1. CuInW₂O₈ (space group #15), biaxial ε∥ = -2.4%, (100) plane: WC calculated direct gap Eg,dir 0.758 eV
2. GaAlAsSb (space group P3m1): HSE06@PBE calculated direct gap Eg,dir 0.980 eV